Calculated properties

When Np2MgRb2Se6 (C2/m) is calculated with r2SCAN+rVV10, the occupied Se 4p band center relative to the valence band maximum is -1.54 eV.

When RbHgScCl6 (P-31c) is calculated with r2SCAN+rVV10, the occupied Cl 3p band center relative to the valence band maximum is -1.52 eV.

We ran r2SCAN+rVV10 on RhCsP2S7 (C2) and found that its occupied S 3p band center relative to the valence band maximum is -2.93 eV.

When ZrBa3As3 (Cmce) is calculated with r2SCAN+rVV10, the occupied As 4p band center relative to the valence band maximum is -2.53 eV.

We ran r2SCAN+rVV10 on CdCeNa2Se4 (P2/m) and found that its occupied Se 4p band center relative to the valence band maximum is -1.61 eV.

When Am6Al2SiS14 (P3) is calculated with r²SCAN, the occupied S 3p band center relative to the valence band maximum is -2.68 eV.

We ran r2SCAN+rVV10 on Ba2GeSb4S10 (P42/mbc) and found that its occupied Sb 5s band center relative to the valence band maximum is -8.25 eV, its Sb 5p electron count per atom (filled states) is 2.4, its S 3p electron count per atom (filled states) is 4.8 and its occupied S 3p band center relative to the valence band maximum is -2.40 eV.

When Zn2TlRbBr6 (C2/c) is calculated with r2SCAN+rVV10, the occupied Zn 3d band center relative to the valence band maximum is -5.70 eV, the Br 4p electron count per atom (filled states) is 5.6 and the occupied Br 4p band center relative to the valence band maximum is -1.48 eV.

When CsIn4Br5 (I4/mmm) is calculated with r2SCAN+rVV10, the occupied Br 4p band center relative to the valence band maximum is -2.75 eV.

When InAgGeSe4 (I-4) is calculated with r2SCAN+rVV10, the occupied Ge 4s band center relative to the valence band maximum is -9.38 eV, the Ge 4p electron count per atom (filled states) is 2.3, the Se 4p electron count per atom (filled states) is 4.5 and the occupied Se 4p band center relative to the valence band maximum is -2.35 eV.

When Ag3TlNa2Br6 (C2/m) is calculated with r2SCAN+rVV10, the occupied Br 4p band center relative to the valence band maximum is -2.91 eV.

We ran r2SCAN+rVV10 on Sn2RbCl5 (I4/mcm) and found that its occupied Cl 3p band center relative to the valence band maximum is -2.21 eV.

When UK5Br8 (I-4) is calculated with r2SCAN+U, the occupied Br 4p band center relative to the valence band maximum is -2.86 eV.

When MnHgPbCl6 (P-31c) is calculated with r2SCAN+U+rVV10, the occupied Mn 3d band center relative to the valence band maximum is -2.78 eV, the Cl 3p electron count per atom (filled states) is 5.6 and the occupied Cl 3p band center relative to the valence band maximum is -2.23 eV.

We ran r2SCAN+rVV10 on K2TlInSe4 (I-4) and found that its occupied In 5s band center relative to the valence band maximum is -5.89 eV, its In 5p electron count per atom (filled states) is 1.6, its Se 4p electron count per atom (filled states) is 4.7 and its occupied Se 4p band center relative to the valence band maximum is -1.68 eV.

We ran r2SCAN+rVV10 on SnPtSe4 (C2/m) and found that its occupied Se 4p band center relative to the valence band maximum is -3.06 eV.

When SnBaS3 (C2/c) is calculated with r2SCAN+rVV10, the occupied S 3p band center relative to the valence band maximum is -2.01 eV.

We ran r2SCAN+rVV10 on SiTeI (C2/m) and found that its occupied I 5p band center relative to the valence band maximum is -2.28 eV.

We ran r2SCAN+U+rVV10 on Fe2AsI8 (Cm) and found that its occupied I 5p band center relative to the valence band maximum is -1.81 eV.

We ran r2SCAN+rVV10 on ordered TlI0.8Cl0.2 (I4) and found that its occupied Cl 3p band center relative to the valence band maximum is -2.46 eV.

We ran r2SCAN+rVV10 on CsGdHgSe3 (Cmcm) and found that its occupied Hg 5d band center relative to the valence band maximum is -6.66 eV, its Se 4p electron count per atom (filled states) is 4.8 and its occupied Se 4p band center relative to the valence band maximum is -1.68 eV.

We ran r²SCAN on Li7SbAs4 (C2/c) and found that its occupied As 4p band center relative to the valence band maximum is -1.72 eV.

When UAgBr6 (P-31m) is calculated with r2SCAN+rVV10, the occupied Br 4p band center relative to the valence band maximum is -2.09 eV.

We ran r2SCAN+rVV10 on VEuKSe4 (P21/m) and found that its occupied V 3d band center relative to the valence band maximum is -3.19 eV, its Se 4p electron count per atom (filled states) is 4.6 and its occupied Se 4p band center relative to the valence band maximum is -2.97 eV.

When AcNaK2Cl6 (P21/c) is calculated with r2SCAN+rVV10, the occupied Cl 3p band center relative to the valence band maximum is -0.65 eV.

We ran r2SCAN+rVV10 on ordered AgIn0.5Ga0.5Te2 (I-4) and found that its occupied Ga 4s band center relative to the valence band maximum is -7.32 eV, its Ga 4p electron count per atom (filled states) is 1.9, its Te 5s electron count per atom (filled states) is 1.7, its occupied Te 5s band center relative to the valence band maximum is -11.36 eV, its Te 5p electron count per atom (filled states) is 4.5 and its occupied Te 5p band center relative to the valence band maximum is -2.71 eV.

When Cu2ZrSeS2 (C2/m) is calculated with r²SCAN, the occupied S 3p band center relative to the valence band maximum is -4.03 eV.

We ran r2SCAN+rVV10 on BaGaAs2 (C2/c) and found that its occupied As 4s band center relative to the valence band maximum is -10.13 eV, its As 4p electron count per atom (filled states) is 4.0 and its occupied As 4p band center relative to the valence band maximum is -2.14 eV.

We ran r2SCAN+rVV10 on PaNaCsCl6 (P-31c) and found that its occupied Cl 3p band center relative to the valence band maximum is -4.01 eV.

When tetragonal AGS is calculated with r²SCAN, the occupied S 3p band center relative to the valence band maximum is -3.11 eV.

When ScAgBaSe3 (Pnma) is calculated with r2SCAN+rVV10, the occupied Se 4p band center relative to the valence band maximum is -2.54 eV.

When Rb2SnSb2Se6 (P-3) is calculated with r2SCAN+rVV10, the occupied Sb 5s band center relative to the valence band maximum is -8.39 eV, the Sb 5p electron count per atom (filled states) is 2.7, the Se 4p electron count per atom (filled states) is 4.6 and the occupied Se 4p band center relative to the valence band maximum is -1.94 eV.